Formula; Symmetry; System; Functional; Remark; Result
trigonal ordered InTe₀.₅Se₀.₂₅S₀.₂₅; P3m1, #156; selenium-site arsenic, substitution level 1/4; PBE+D3(BJ); doubtful: the moment doesn't fit the electron count, so bands are partly filled on this k-mesh; "net μ_spin per cell 0.553 μB; largest atomic spin magnetic moment 0.038 μB"
trigonal Cs₃SbAsI₉; P3m1, #156; neutral hydrogen interstitial, supercell of 28 atoms; DFT (LDA); doubtful; "net μ_spin per cell 0.334 μB; largest atomic spin magnetic moment 0.064 μB"
rhombohedral MnZnO₃; R32, #155; manganese-site praseodymium, substitution level 1/8; DFT-HSE06; -; "net μ_spin per cell 2 μB; largest atomic spin magnetic moment 2.570 μB"
hexagonal ordered InGa₀.₅Al₀.₅O₃; P-6m2, #187; oxygen-site phosphorus (next to 3 Ga), 4.17% P substitution; WC; doubtful: the moment doesn't fit the electron count, so bands are partly filled on this k-mesh; "net μ_spin per cell 0.883 μB; largest atomic spin magnetic moment 0.215 μB"
tetragonal Co₂NiAl; I4/mmm, #139; nickel-site palladium, substitution level 1/8; DFT-PBEsol; doubtful; net μ_spin per cell 20.97 μB
monoclinic ordered Ge₀.₅Si₂.₅N₄; Pm, #6; neutral vacancy on the silicon sublattice (site 4 of 5), supercell of 28 atoms; AM05; doubtful: the moment doesn't fit the electron count, so bands are partly filled on this k-mesh; "net μ_spin per cell 3.814 μB; largest atomic spin magnetic moment 0.744 μB"
NbCoSn; I-4m2; neutral Co vacancy, under -1.5% of biaxial strain in the (001) plane, 24-atom cell; DFT-PBE; doubtful; "net μ_spin per cell 0.452 μB; largest atomic spin magnetic moment 0.093 μB"
monoclinic ordered Hf₀.₇₅Zr₀.₂₅S₁.₂₅Se₀.₇₅; Cm, #8; hafnium-site vanadium (next to 4 S and 2 Se), substitution level 1/6; DFT (LDA); -; "net μ_spin per cell 1.005 μB; largest atomic spin magnetic moment 1.045 μB"
BiSbTe₃; -; tellurium-site iodine (next to 1 Bi and 2 Sb) in a sheet, substitution level 1/12; DFT-PBE; doubtful; "net μ_spin per cell 0.304 μB; largest atomic spin magnetic moment 0.022 μB"
monoclinic SnGeSiN₄; P2₁/m, #11; neutral vacancy on the germanium sublattice, supercell of 28 atoms; DFT-r2SCAN; -; "net μ_spin per cell 4 μB; largest atomic spin magnetic moment 0.701 μB"
orthorhombic CsAuTe; Pmma, #51; tellurium-site antimony, -2.4% biaxial strain in the (001) plane, 1/8 doping; DFT-r2SCAN; -; "net μ_spin per cell 1 μB; largest atomic spin magnetic moment 0.288 μB"
tetragonal ordered Ba₀.₅Sr₀.₅TiO₃; P4mm, #99; oxygen-site nitrogen (site 3 of 4), substitution level 1/18; DFT-PBEsol; -; "net μ_spin per cell 1 μB; largest atomic spin magnetic moment 0.428 μB"
β-Ge₃N₄; P6₃/m, #176; neutral germanium self-interstitial, supercell of 28 atoms; DFT-PBE; doubtful; "net μ_spin per cell 0.389 μB; largest atomic spin magnetic moment 0.287 μB"
CaSeO4; I41/a; H substituting for O, 1 in 16; DFT-PBEsol; -; "net μ_spin per cell 1 μB; largest atomic spin magnetic moment 0.368 μB"
trigonal ordered Mg₀.₅Zn₀.₅O; P3m1, #156; oxygen-site nitrogen (next to 3 Mg and 1 Zn), 16.7% N-doped, under +0.8% (0001) epitaxial strain; PBE+D3; -; "net μ_spin per cell 1 μB; largest atomic spin magnetic moment 0.664 μB"
willemite-II Si₃N₄; -; neutral vacancy on the silicon sublattice, supercell of 28 atoms; DFT-r2SCAN; -; "net μ_spin per cell 4 μB; largest atomic spin magnetic moment 0.510 μB"